{"formula": "Ca₂O₂BrCl₂", "sg": "C2/m", "xc": "HSE", "remark": "doubtful: the cell and its end members may not have kept one structure", "E_mix (ref. Ca₂O₂Cl₃ and Ca₂O₂Br₃, both C2/m) [meV per atom]": 2.880}